Simulation summary

Bi2Sb4S2Te7 (P3m1), Se substituting for Te (site 5 of 7), 1 in 21 by rVV10 (remark: doubtful: the cells may differ in a second way, such as a distortion that only some of them made, so their differences needn't come from the stated change) -> energy of substitution -0.3 eV
Mn (Fm-3m), point defect Cr<sub>Mn</sub>, 1 in 27 by SOGGA (remark: doubtful: it includes the strain energy of another functional's geometry) -> energy of substitution 0.3 eV
GeCr<sub>2</sub>VSe<sub>6</sub> (R3), point defect Al<sub>Ge</sub>, 1 in 4 by MACE-MPA-0 (machine-learned potential) -> energy of substitution -1.6 eV
delafossite CuAlO2 (R-3m), Ge substituting for Cu, 1 in 7 by HSE06 (remark: doubtful: it includes the strain energy of another functional's geometry) -> energy of substitution 1.9 eV
CuAu<sub>3</sub>Mg<sub>4</sub> (R-3m), point defect Ga<sub>Au</sub> (14-fold site), 1 in 12 by PBEsol -> energy of substitution 0.9 eV
AuPd<sub>2</sub>Pt (C2/m), point defect Ag<sub>Au</sub>, 1 in 9 by r²SCAN -> energy of substitution -0.1 eV
BaNCOI (Pnma), As substituting for C, 1 in 8 by PET-OMat-S (machine-learned potential) -> energy of substitution 3.0 eV
Al<sub>6</sub>C<sub>3</sub>N<sub>2</sub> (R-3m), point defect Mn<sub>Al</sub> (next to 1 C and 3 N), 1 in 24 by LDA (remark: doubtful: it includes the strain energy of another functional's geometry) -> energy of substitution 3.1 eV
Rb2Cu2ZrS4 (P-1), Sr substituting for Rb, 1 in 6 by PBEsol -> energy of substitution -0.8 eV
InCo<sub>2</sub>Y (Pmma), point defect Al<sub>In</sub>, 1 in 8 by PET-OMat-S (machine-learned potential) -> energy of substitution -0.2 eV
AgCl (R3m), point defect S<sub>Cl</sub> (site 2 of 4), 1 in 16 by LDA (remark: doubtful: it includes the strain energy of another functional's geometry) -> energy of substitution 1.1 eV
Y5Co2Si (Fmmm), Zn substituting for Co (site 1 of 2), 1 in 8 by HSE06 -> energy of substitution -1.1 eV
antifluorite Mg<sub>2</sub>Si, point defect Bi<sub>Si</sub>, 1 in 16 by r2SCAN+SOC (remark: doubtful) -> energy of substitution 0.2 eV
CuPt<sub>2</sub>Fe (Pmmm), point defect Ni<sub>Fe</sub>, 1 in 8 by r²SCAN (remark: doubtful) -> energy of substitution 0.5 eV
MoNb<sub>2</sub>Ta<sub>5</sub>C<sub>8</sub> (C2/m), point defect Bi<sub>Ta</sub> (site 1 of 4), 1 in 10 by HSE06 (remark: doubtful: it includes the strain energy of another functional's geometry) -> energy of substitution 8.3 eV
HfGe<sub>4</sub>SiN<sub>8</sub> (R3m), point defect P<sub>N</sub> (next to 1 Si), 1 in 32 by vdW-DF2 (remark: doubtful: it includes the strain energy of another functional's geometry) -> energy of substitution 2.7 eV